| Formula | Space group | Functional | Remark | Relative change in magnetic moment per unit volumetric strain, (dM/M)/(dV/V) | Inverse volume compressibility [GPa] |
|---|---|---|---|---|---|
| TiRhMnSe4 | No. 8 | r2SCAN meta-GGA | - | 0.41 | 67.4 |
| FeTbC2 | No. 38 | r2SCAN meta-GGA | 4f moments left out | 1.37 | 149 |